1. CaY$_2$Zn$_2$ (P4/mbm): DFT (r2SCAN) ε″ (interband, 3 eV) 4.2, ε″ (interband, 5 eV) 5.8
2. Hf$_4$CoN$_2$ (Cmcm): DFT (r2SCAN) mean atomic volume 14.4 Å³ per atom
3. YScGe2O7 (C2): DFT (r2SCAN) bulk modulus 136 GPa
4. ordered Cd$_{0.8}$Zn$_{0.2}$S (R3m): r²SCAN + SOC valence-band spin splitting 1 meV, spin splitting of the conduction band 0.00 meV
5. CsTlSb (P$\bar{1}$): r²SCAN+rVV10 mean Bader basin volume V$_{Bader}$ of Cs 40.5 Å3, mean Bader basin volume V$_{Bader}$ of Tl 37.3 Å3, mean Bader basin volume V$_{Bader}$ of Sb 45.5 Å3
6. La$_2$EuS$_4$ (I$\bar{4}$2d): hybrid DFT (HSE06) theoretical minimum direct energy gap 1.78 eV
7. MnIrO4 (I41md): r²SCAN+U Mn local moment 2.88 μB, Ir local moment -0.50 μB
8. Rh2ZnGa (P4/mmm): DFT (r2SCAN) per-atom electron population of the occupied Rh(4d) states 8.6, rhodium 4d band centre (filled states only, Fermi level at zero) -2.38 eV, per-atom electron population of the occupied Zn(3d) states 10, zinc 3d band centre (filled states only, Fermi level at zero) -7.00 eV, per-atom electron population of the occupied Ga(4s) states 1.1, gallium 4s band centre (filled states only, Fermi level at zero) -7.47 eV
9. Ti$_2$MnCo$_3$ (Cmmm): DFT (r2SCAN) R(450 nm) 56 %, R(550 nm) 54 %, R(633 nm) 50 %, R(650 nm) 50 %
10. TlCuNpSe3 (Cmcm): r²SCAN+rVV10 enthalpy of formation -1.05 eV per atom
11. Pd$_2$Al$_3$ (I4/mmm): DFT (r2SCAN) mean Bader basin volume V$_{Bader}$ of Pd 23.5 Å3, mean Bader basin volume V$_{Bader}$ of Al 8.6 Å3
12. Mo$_2$Pt$_9$Cu (P4/mmm): DFT (r2SCAN) net spin moment 0.00 μB per atom